Calculated properties

| formula | space group | functional | Poisson's ratio (Hill average) | longitudinal speed of sound in a polycrystal [km/s] | transverse speed of sound in a polycrystal [km/s] | elastic Debye temperature [K] | lab value |
|---|---|---|---|---|---|---|---|
| rock-salt ScN | Fm-3m | PBEsol | 0.190 | 9.975 | 6.172 | 907.5 | Debye temperature 721 K |